When O-precovered Ru(0001) (11.8 O per nm²) with adsorbed BH$_{3}$ (cell cross-section 1.02 nm^2) is calculated with r2SCAN+rVV10//rev-vdW-DF2 (remark: the same calculation in rev-vdW-DF2 missed its lab check on clean surfaces), the adsorption energy (negative if bound) is -1.77 eV and the change in adsorption energy from the clean surface (positive if weaker) is 1.57 eV.